According to r²SCAN shifted to the HSE06 gap, LaF3 (P63/mmc) has a long-wavelength refractive index of 1.59, a high-frequency dielectric constant ε∞ of 2.52, a refractive index at 589 nm of 1.59, a long-wavelength birefringence of 0.006, a birefringence Δn at 589 nm of 0.007 and a Vd of 100. Measurements on LaF3 (P-3c1) find a refractive index of 1.601 (single crystal, at 632.8 nm, 300 K).
According to r2SCAN meta-GGA, GdNi12B6 (R-3m) has an elastic shear modulus of 107 GPa, a Young's modulus of 274 GPa, a Poisson's ratio (μ) of 0.29, a ρ of 8.18 g/cm3, a K of 213 GPa and a universal elastic anisotropy index of 0.16.
At the r²SCAN+rVV10 level, YLa₂As₃ (P-3m1) shows an absorption cross section per particle volume (C_abs/V) for a small sphere immersed in water, 400 to 700 nm of 11 μm²/μm³ and an absorption cross section per particle volume (C_abs/V) for a small sphere immersed in water, 700 to 1350 nm of 4.4 μm²/μm³.
According to r2SCAN meta-GGA, Al₂TaZr (Pnma) has a ⟨q_Bader⟩(Zr) of 1.21 e, a ⟨q_Bader⟩(Ta) of -0.26 e and a ⟨q_Bader⟩(Al) of -0.48 e.
According to r²SCAN shifted to the HSE06 gap, HfCeGe₂O₈ (I-4m2) has a long-wavelength refractive index of 2.00, a high-frequency dielectric constant ε∞ of 4.00, a refractive index at 589 nm of 2.06, a long-wavelength birefringence of 0.033, a birefringence Δn at 589 nm of 0.028 and a Vd of 22.
At the r²SCAN+U level, CaMnO2Cl (C2/m) shows an electric field gradient (EFG) Vzz at calcium nuclei of 2.28 ×10²¹ V/m², a quadrupole asymmetry parameter for calcium of 0.46, a Ca quadrupolar coupling constant CQ (absolute value) of 2.25 MHz, a maximum calcium nuclear quadrupole resonance (NQR) frequency of 0.471 MHz, an electric field gradient (EFG) Vzz at manganese nuclei of -2.61 ×10²¹ V/m² and a quadrupole asymmetry parameter for manganese of 0.02.
According to r2SCAN meta-GGA, Pt₄Rh₅ (I4/mmm) has a site-projected magnetic moment of Pt of 0.19 μ_B.
At the r2SCAN meta-GGA level, Zn₆Pd₄Sr (P-6m2) shows a g(EF) of 0.42 per eV per atom.
At the r²SCAN+rVV10 level, LiPaS3 (C2/m) shows an electron density-of-states effective mass of 16 m0, a CB effective density of states at 300 K of 1.6e+21 cm⁻³, an energy difference between the first and second conduction bands of 0.00 eV, an effective mass (holes) of 1.7 m0, a mh* (DOS) of 2.4 m0 and an effective density of states at the valence band edge at 300 K of 9.3e+19 cm⁻³.
At the r2SCAN meta-GGA level, IrRhLa₃ (C2/m) shows a La 5d PDOS per atom integrated over occupied states of 2.0, an occupied La 5d band centre relative to EF of -2.16 eV, a La 4f PDOS per atom integrated over occupied states of 0.2, an occupied La 4f band centre relative to EF of -2.19 eV, a Rh 4d PDOS per atom integrated over occupied states of 8.4 and an occupied Rh 4d band centre relative to EF of -2.47 eV.
At the r²SCAN+rVV10 level, C₆H₂₄I₂N₄O₂ (P2₁/c) shows a formation enthalpy of -0.38 eV/atom.
At the r²SCAN + SOC level, Na5TlSn3 (P21/c) shows a spin splitting ΔEVB of 0.00 meV, a k-linear spin-splitting coefficient of the valence band of 0.00 eV Å, a conduction-band spin splitting Δc of 0.00 meV and a SOC-induced spin-splitting parameter α (conduction band) of 0.00 eV Å.